With MACE-MPA-0 (machine-learned potential), we obtain for CaMg4Hf in No. 187 a C44 of 2.00 GPa.
Calculations on Ga_Si (site 1 of 4) in silicon dioxide (SiO2) in No. 1 (1 in 8) with MACE-MPA-0 (machine-learned potential) yield a substitutional energy of 4.56 eV.
With PBEsol, we obtain for a (001)-oriented surface of LN (LiNbO3) in No. 15 (19.6 Å film) an ionization potential of 6.26 eV.
With PBEsol, we obtain for In4Sb3As in No. 215 a calculated density of 5.652 g/cm^3, a mean NN distance of 2.731 Å, a cell parameter a of 6.417 Å, a mean As–neighbor distance (4 nearest neighbors) of 2.683 Å and a mean Sb–neighbor distance (4 nearest neighbors) of 2.812 Å.